First-principles data

| compound | symmetry | theory | magnetic moment per atom [μ_B/atom] |
|---|---|---|---|
| CaMgSn2Sb4 | R-3m | r2SCAN+rVV10 | 0.00 |
| ZrWRe2N6 | Cmcm | DFT (r2SCAN) | 0.00 |